First-principles data

- Al2PCl [P-6m2]: rev-vdW-DF2 calculated density 1.891 g/cm^3, mean NN distance 2.272 Å, a 3.797 Å, unit-cell parameter c 16.94 Å, first-shell ⟨d⟩ at the Cl site 2.121 Å